First-principles data

cubic InCuPdTi (110) surface in F-43m, 8.9 Å thick layer | DFT-HSE06 | work function 4.31 eV
orthorhombic CuAgS in Cmcm, neutral Ag vacancy (V_{Ag}), 24-atom supercell, elemental reference states | DFT-PBEsol | formation energy -0.14 eV